ZrSSe [P2/m], sheet, 4 layers; rVV10; ionization potential: 5.98 eV